{"formula": "an adlayer of TiCp on Si-terminated C54-TiSi2(111)", "case": "1.82 nm² cell", "xc": "r2SCAN+rVV10//rev-vdW-DF2", "remark": "not checked against measurements; the surface itself rearranges; a forced packing, past saturation; the program warned about an electronic state", "average formation energy per adsorbed species at 5.0 per square nanometre, referred to solid titanium and the gases CH4 and H2 [eV]": 5.22}
{"formula": "NH overlayer on Rh(211)", "case": "slab cell with a surface area of 1.07 nm²", "xc": "r2SCAN+rVV10//rev-vdW-DF2", "remark": "the slab's lower magnetic state isn't used", "mean energy of formation per adsorbate from NH3(g) and H2(g) at 13.1 per nm² [eV]": 0.42, "mean energy of formation per adsorbate from NH3(g) and H2(g) at 15.0 per nm² [eV]": 0.52, "mean energy of formation per adsorbate from NH3(g) and H2(g) at 16.9 per nm² [eV]": 0.67}
{"formula": "an adlayer of OH on Si-terminated TiSi(210) (axes b < c < a)", "case": "0.97 nm² cell", "xc": "r2SCAN+rVV10//rev-vdW-DF2", "remark": "not checked against measurements; the surface itself rearranges", "mean energy of formation per adsorbate from H2O(g) and H2(g) at 16.4 per nm² [eV]": -0.96}
{"formula": "CH overlayer on Ru(10-15)", "case": "slab cell with a surface area of 1.35 nm²", "xc": "r2SCAN+rVV10//rev-vdW-DF2", "mean energy of formation per adsorbate from CH4(g) and H2(g) at 0.7 per nm² [eV]": 0.41, "mean energy of formation per adsorbate from CH4(g) and H2(g) at 3.0 per nm² [eV]": 0.40, "mean energy of formation per adsorbate from CH4(g) and H2(g) at 5.9 per nm² [eV]": 0.59, "mean energy of formation per adsorbate from CH4(g) and H2(g) at 8.9 per nm² [eV]": 0.71, "mean energy of formation per adsorbate from CH4(g) and H2(g) at 11.8 per nm² [eV]": 0.77, "mean energy of formation per adsorbate from CH4(g) and H2(g) at 12.6 per nm² [eV]": 0.87}